Calculated properties

We ran rev-vdW-DF2 on an ordered monolayer of the aminosilane C22H49NSi (O-H* + R-SiMe2(NMe2) → O-SiMe2R* + HNMe2, R = octadecyl) on hydroxylated rutile SnO2(110), with 4.7 terminal OH and 4.7 bridging OH per nm² (2.33 molecules per nm², 1 per cell) (remark: sensitive to the slab's thickness) and found that its number of gauche bonds in the tails is 0 per cell, its mean number of bonds to the surface is 1 per molecule and its bond length from the molecule's Si to the surface's O is 1.70 Å.